Simulation summary

SevenNet-l3i5 (machine-learned potential) run on ZnAl2O4 spinel (space group Fd-3m), Pt substituting for Zn, 1 in 4 finished: substitution energy = 6.52 eV
r2SCAN+rVV10 run on ordered Ga0.625Al0.375P0.125As0.875 (space group #1), Se_As (site 6 of 7), 1-in-14 replacement (remark: doubtful) finished: substitution energy = 0.63 eV
LDA run on InGa2Al3P6 (space group #1), Ge_Ga, 1-in-6 replacement (remark: doubtful: it includes the strain energy of another functional's geometry) finished: substitution energy = 1.48 eV
LDA run on MgCu2SiS2Se2 (space group #5), P_S, 1-in-8 replacement (remark: doubtful: it includes the strain energy of another functional's geometry) finished: substitution energy = 1.69 eV
LDA run on NbRh (space group #51), Cu_Rh (site 1 of 2), 1-in-12 replacement (remark: doubtful: it includes the strain energy of another functional's geometry) finished: substitution energy = 1.05 eV
PET-MAD-S 1.6 (machine-learned potential) run on Al3NPAs (space group P1), Si substituting for P (site 2 of 2), 1 in 8 finished: substitution energy = 2.40 eV
vdW-DF-C09 run on TiS2I2, Sb substituting for S (site 1 of 2) in a sheet, 1 in 12 (remark: doubtful: it includes the strain energy of another functional's geometry) finished: substitution energy = 1.85 eV
PBEsol+D3(BJ) run on MgCu2SiS4 (space group Pmn21), Sb substituting for Si, 1 in 4 (remark: doubtful: it includes the strain energy of another functional's geometry) finished: substitution energy = 2.74 eV
MACE-MPA-0 (machine-learned potential) run on Hf2Nb2WC5 (space group R3m), Si substituting for C (next to 6 Hf), 1 in 20 finished: substitution energy = 3.49 eV
HSE06 run on Ta4WTe10 (space group #8), Br_Te (site 5 of 10), 1-in-30 replacement (remark: doubtful: it includes the strain energy of another functional's geometry) finished: substitution energy = -0.63 eV
r2SCAN+rVV10 run on Sr3Ni4Sb4 (space group #121), Ca_Sr, 1-in-9 replacement finished: substitution energy = 0.02 eV
SevenNet-0 (machine-learned potential) run on BeCN2 (space group #122), Zn_Be, 1-in-12 replacement finished: substitution energy = 1.57 eV
r²SCAN run on Sc4AgZn2In (space group #166), Mg_Zn, 1-in-8 replacement finished: substitution energy = 0.54 eV
PBEsol run on Hf4AlC2Se (space group #187), Br_Se, 1-in-4 replacement finished: substitution energy = 1.19 eV
LDA run on SrTiPt2Al (space group I-4m2), Sn substituting for Al, 1 in 5 (remark: doubtful: it includes the strain energy of another functional's geometry) finished: substitution energy = 0.45 eV
r²SCAN run on ZrTa2Si2 (space group #127), Hf_Zr, 1-in-6 replacement finished: substitution energy = -0.06 eV
optPBE-vdW run on NaBa3BiO6 (space group #167), F_O, 1-in-24 replacement (remark: doubtful: it includes the strain energy of another functional's geometry) finished: substitution energy = -1.59 eV
r²SCAN run on barium azide (space group #11), Sr_Ba, 1-in-4 replacement finished: substitution energy = 0.19 eV
PBEsol run on chalcopyrite CuGaS2 (space group I-42d), Te substituting for S, 1 in 16 finished: substitution energy = 1.24 eV
r²SCAN run on L12 CrPt3 (space group Pm-3m), Ag substituting for Cr, 1 in 8 (remark: doubtful) finished: substitution energy = 1.30 eV
HSE06 run on KTlCl2 (space group R3m), Rb substituting for K, 1 in 7 (remark: doubtful: it includes the strain energy of another functional's geometry) finished: substitution energy = 0.05 eV
HSE06 run on Y3ScO6 (space group #148), P_O (site 2 of 2), 1-in-24 replacement finished: substitution energy = 6.96 eV
r²SCAN run on ordered In0.25Ga0.75P0.75Sb0.25 (space group #6), Pb_In, 1-in-4 replacement (remark: doubtful) finished: substitution energy = 1.58 eV
r²SCAN run on ordered Hg0.25Zn0.75O (space group #31), Bi_Hg, 1-in-4 replacement finished: substitution energy = -0.93 eV